First-principles data

| Compound | Symmetry | System | Method | Remark | Result |
|---|---|---|---|---|---|
| hydroxyl-covered monoclinic ZrO<sub>2</sub>(-111) with 4.5 bridged OH groups per nm² | - | band of the Zr-O stretch of O bonded to Mo and Zr (mixed with the antisymmetric Zr-O stretch of O bonded to Mo and three Zr; Mo-O stretch of O bonded to Mo and three Zr; one mode per cell) at the reacting site after the step O-H* + MoO2Cl2 → O-MoO2Cl* + HCl, simulation cell of 1.3 nm² | PBEsol | such values missed their lab check in r2SCAN+rVV10; the product may have lower forms; less sure, as it couples to atoms that were held | harmonic normal-mode frequency 484 1/cm |
| Mn solute at the Σ11 (332)/[1-10] symmetrical tilt grain boundary of bcc Mo | - | most favorable interstitial site, 1 solute per 0.93 nm² of boundary | r2SCAN | this method missed its lab check | solute binding energy relative to a substitutional site in bulk Mo, negative if bound 0.72 eV |
| HfO2 | Pca21 | Sr on Hf's site next to Sr on Hf's site, charge -1, spin 1/2, about C1 symmetry, nucleus: O with 1 O at 2.06 Å, 2 Hf at 2.09 to 2.10 Å and 1 Sr at 2.33 Å, with the most spin | HSE06 | the electron may be partly the host's own | smallest-magnitude principal value of the ¹⁷O hyperfine tensor 39.7 MHz; intermediate-magnitude principal value of the ¹⁷O hyperfine tensor 40.8 MHz; largest-magnitude principal value of the ¹⁷O hyperfine tensor -254 MHz; core-polarisation term of the isotropic ¹⁷O HFCC 84.1 MHz |
| 4H-carborundum | - | nearest-neighbor V<sub>Si</sub>–F<sub>i</sub> pair, at the k site of Si, total magnetic moment 1 μ_B for q = -2 and 0 μ_B for q = -3 | r2SCAN | such barriers missed their lab check, and real ones can be far lower | E<sub>b</sub>,n (classical, CC diagram, q = -2 before capture) 0.08 eV; Marcus barrier for electron capture in charge state -2 0.07 eV |